DFT results

Calculations on CaPbFeNbO6 (R3, No. 146) with r2SCAN+U (remark: with spin-orbit coupling) yield a ΔE vs. competing phases of 41 meV atom⁻¹.

Calculations on Mg3GeTe (P3m1, No. 156) with HSE06 yield a smallest vertical energy difference, up to 5 eV, between the electron band and the next band near the conduction band edge in HSE06 of 0.77 eV.

With r2SCAN+rVV10, we obtain for a (01-12)-oriented ZnCN2 surface (R-3m, No. 166) a surface energy σ of 0.59 J/m2.

Calculations on Gd5Sc3O12 (P-1, No. 2) with r2SCAN (remark: without LO-TO splitting) yield a top zone-centre optical mode of 655 cm^-1.

Calculations on CoGaV3Se8 (R3m) with r2SCAN yield a crystal density of 5.68 g cm⁻³, a ΔE vs. competing phases of -2 meV atom⁻¹ and an energy of cohesion of 4.01 eV/atom.

Calculations on Po3Te2 (R-3m) with rev-vdW-DF2 yield a cell volume per atom of 35.0 Å3/atom.

Calculations on a (11-1)-oriented Ca2CrRe2O12 surface (C2/c, No. 15) (no spin) with r2SCAN yield a surface energy σ of 0.26 J/m2.

Calculations on RaBa2PbTe4 (Cmmm, No. 65) (temperature: 600, bands: hse06, doping: 21) with r2SCAN's bands fitted to HSE06's (with spin-orbit coupling) yield an E_g used (HSE06+SOC, < 0 for band overlap) of 1.94 eV.